Calculated properties

According to DFT (r2SCAN), monoclinic lithium rubidium molybdate (Cc) has an enthalpy of formation of -2.31 eV per atom.
According to DFT (r2SCAN), rhombohedral aluminum carbide (Al₃C) (R-3m) has an enthalpy of formation of -0.01 eV per atom.
According to r2SCAN+U, LiMo3O(PO4)3 (P21/m) has an enthalpy of formation of -2.31 eV per atom.
According to DFT (r2SCAN), YRhGe2 (Immm) has an enthalpy of formation of -0.90 eV per atom.